DFT results

ScTi6Sn4 (R-3m) was studied in r2SCAN meta-GGA, where its average volume per atom equals 19.8 Å^3/atom.
Within r2SCAN meta-GGA, BeWSiO6 (P312) is found to have an E_f of -2.48 eV per atom.
LiNb3O8 (P21/c) was studied in r²SCANh, where its E_f equals -2.88 eV per atom.
Within HSE06 hybrid DFT, K4Mg3ZnAs4 (P-42m) is found to have a calculated band-gap energy of 1.71 eV.
Within r2SCAN meta-GGA, ZnSi2S (R3m) (temperature: 300, grain: 20) is found to have a lattice contribution to the c-axis thermal conductivity at 300 K from Boltzmann transport theory at the r2SCAN level of 17.28 W/(m·K).
Within r²SCAN+rVV10, GaSb3O6 (P21/c) is found to have a bulk modulus of 32 GPa.
Within r²SCAN+rVV10, YSc4O (Cmcm) is found to have a magnetization M of 0.00 μB per atom.
Within anisotropic Eliashberg theory in r²SCAN, Zr3Zn (Pm-3n) (spin-orbit: if heavy) is found to have an anisotropic Migdal–Eliashberg critical temperature Tc (r²SCAN, SOC-corrected where applicable) of 6.2 K.
Within r2SCAN meta-GGA, Co2Ni5Si14 (C2/m) is found to have a magnetization M of 0.00 μB per atom.
NaLa2BiTeSe (P-3m1) was studied in r²SCAN with the gap of HSE06, with independent particles, where its k (film, λ = 248 nm) equals 1.87 and its Re(ñ) of the film at 248 nm equals 2.69.
CuB3SeS3 (C2/m) was studied in HSE06 hybrid DFT, where its calculated band-gap energy equals 1.20 eV.
Within perturbation theory (r²SCAN), full-Heusler Fe2TaAl (Fm-3m) (temperature: 300, bands: hse06, carriers: electrons, doping: 19) is found to have an ε∞ used in AMSET of 27.4.
Within HSE06 hybrid DFT, LiLuMo2O8 (I-4) is found to have a magnetization M of 0.00 μB per atom.
Within r²SCAN+rVV10, ZnGa2GeP4 (I-42m) is found to have a modulus of rigidity of 57 GPa and a Young's modulus (Y) of 140 GPa.
RaTcO3 (P63/mmc) was studied in r2SCAN meta-GGA, where its magnetization M equals 0.00 μB per atom.
Within r²SCAN+rVV10, Te5S (C2) (temperature: 300) is found to have a maximum directional lattice thermal conductivity at 300 K from the Boltzmann transport equation with r2SCAN of 1.83 W/(m·K), an isotope-pure κph at T = 300 K, averaged over directions (BTE, r2SCAN) of 1.21 W/(m·K), a 4ph scattering rate Γ_4ph normalised by the total rate for heat-carrying modes at 300 K (BTE with r2SCAN force constants) of 8.1 %, a phonon mean free path at 50% cumulative lattice thermal conductivity at 300 K (BTE, r2SCAN) of 21.0 nm, an aa component of the lattice thermal conductivity tensor at 300 K (BTE with r2SCAN force constants) of 1.46 W/(m·K) and a κph(300 K) parallel to b from the Peierls–Boltzmann equation at the r²SCAN level of 0.82 W/(m·K).
Within HSE06 hybrid DFT, LiHoMgWN4 (P21/c) (remark: 4f levels left out) is found to have a calculated band-gap energy of 3.37 eV.
Within r²SCAN+rVV10, Mg4HgCd2ZnSb16(1-10) (P1) is found to have a surface energy per unit area of 0.39 J/m².
Mg3HgPo4 (I-42m) was studied in r²SCAN+rVV10, where its crystallographic density Dx equals 6.26 g/cm^3, its decomposition energy (negative if stable) equals 21 meV/atom and its cohesive energy Ec equals 2.54 eV per atom.
Within r²SCAN+rVV10, Li2MgGe3 (Cmcm) is found to have an E_f of -0.27 eV per atom.
Within r²SCAN+rVV10, LaRh4Sn3Sb9 (R3) is found to have a magnetization M of 0.00 μB per atom.
Within r2SCAN meta-GGA, Cu3Zn2Ga (P-3m1) is found to have a signed spin polarisation of the current (majority +, minority −) of 0.00 %, a lowest Drude plasma frequency in any crystal direction of 8.27 eV, a largest principal plasma frequency of 8.86 eV, a resistivity–mean free path product of 9.1 10⁻¹⁶ Ω m², a minimum ρλ over the transport axes of 8.6 10⁻¹⁶ Ω m² and a ρ × λ (worst-case axis) of 10.4 10⁻¹⁶ Ω m².
V6ReFe3 (R-3m) was studied in r2SCAN meta-GGA, where its modulus of rigidity equals 81 GPa and its Young's modulus (Y) equals 211 GPa.
Zr3Al2 (P42/mnm) was studied in r2SCAN meta-GGA (remark: the magnetic order is undecided), where its largest atomic magnetic moment equals 0.09 μ_B, its saturation magnetic polarisation Js equals 0.03 T, its magnitude of the spin polarization at the Fermi level equals 8 % and its min(E_non-FM) − EFM equals 1 meV per magnetic atom.
Y6ScS8 (Fm-3m) was studied in r²SCAN with the coupling to phonons, where its Sommerfeld coefficient γ (r2SCAN, SOC-corrected where applicable) equals 16.46 mJ/(mol K²).
Within HSE06, with r²SCAN's spin-orbit correction, BiIn7Sb2Te6 (C2) (wavelength: 850, thickness: 800, diameter: 10, bias: 2.8, gap: HSE06, bands: hse06) is found to have a calculated photodiode band gap of 0.60 eV.
In the lab, Al2O3 (Cr2O3 type, R-3c) shows a formation enthalpy of -1674 kJ/mol (298 K). Within r2SCAN meta-GGA, bixbyite Al2O3 is found to have an E_f of -3.27 eV per atom.
Within r2SCAN meta-GGA, Sc3InS6 (R3) is found to have a modulus of rigidity of 35 GPa and a Young's modulus (Y) of 92 GPa.
Within Boltzmann equation in PET-MAD, on a structure that the potential relaxed and DFT didn't, Ge2ON2 (P63/m) (temperature: 300) is found to have a mean LTC at 300 K (phonon Boltzmann equation, machine-learned force field) of 20.89 W/(m·K), a BTE-calculated κ_latt in the direction of easiest heat flow at 300 K (ML interatomic potential) of 48.07 W/(m·K), a Boltzmann-transport lattice thermal conductivity κl along the poorest-conducting direction at 300 K from a machine-learned force field of 7.29 W/(m·K), an anisotropy factor κ_lat(max)/κ_lat(min) at T = 300 K from the BTE with MLIP force constants of 6.59, an orientation-averaged phonon thermal conductivity at 300 K excluding phonon-isotope scattering (BTE with MLIP force constants) of 22.28 W/(m·K) and an average phonon broadening relative to mode frequency at 300 K from the BTE with a machine-learning force field of 0.50 %.
Hf6Ni5Sb8 (I-4) was studied in HSE06 hybrid DFT, where its calculated band-gap energy equals 0.24 eV.
Within r²SCAN+rVV10, K2Cd2W2Te4Br3Cl3 (P-3) is found to have an E_f of -1.01 eV per atom.
Mn3Si (Pm-3m) was studied in DFT (PBEsol), where its minimum eigenvalue of the electron-phonon resistivity tensor ρe-ph at 300 K equals 45.61 μΩ cm, its mean spin polarisation of the phonon-limited current equals -3 %, its magnitude of the mean spin polarization P of the phonon-limited conductivity equals 3 % and its highest spin polarisation of the phonon-limited conductivity along any direction equals 73 %.